{"compound": "GaIn2N3", "space_group": "P3m1", "method": "DFT (PBE)", "a [Å]": 3.461, "c-axis length [Å]": 16.94}